Computed values

hydroxylated α-cristobalite SiO<sub>2</sub>(101) (single silanols, 4.9 OH/nm²), reaction O-Si(OEt)3* + H2 → O-SiH(OEt)2* + EtOH (co-reactant's ligand exchange; following O-H* + Si(OEt)4 → O-Si(OEt)3* + EtOH; the grafted Si is bonded to one O of the surface), 1.63 nm² cell by transition-state theory on rev-vdW-DF2//r2SCAN+rVV10 (remark: r2SCAN+rVV10 missed its lab check on barriers) → log10 of the reaction rate per free site (s⁻¹) from the gas phase at 1 Torr and 100 °C -22.9, log10 of the reaction rate per free site (s⁻¹) from the gas phase at 1 Torr and 200 °C -17.3, log10 of the reaction rate per free site (s⁻¹) from the gas phase at 1 Torr and 300 °C -13.6, log10 of the reaction rate per free site (s⁻¹) from the gas phase at 1 Torr and 400 °C -11.0